At the r²SCAN level, vacancy-mediated migration of Pt in orthorhombic ZrSi2 (zirconium disilicide) (Cmcm) (substitutional on the Si site, bound to V_Si, lattice parameters c < a < b) shows a Bader charge of Pt (in the lowest state) of -1.32 e, a magnetic moment of Pt (in the lowest state) of 0 μB, a relaxation volume (in the lowest state) of -2.7 Å³, a shortest Pt-Si distance (in the lowest state) of 2.53 Å and a shortest Pt-Zr distance (in the lowest state) of 2.87 Å.